formula	symmetry	theory	formation energy [eV per atom]
orthorhombic AlAgMg	Cmcm, orthorhombic	r²SCAN	-0.15
YCuSe2	P21/c	r2SCAN+rVV10	-1.43
rhombohedral Mn3Ca2O8	R-3m, rhombohedral	r²SCAN	-2.48
rhombohedral MnAgO3	R-3, rhombohedral	r2SCAN+U	-1.14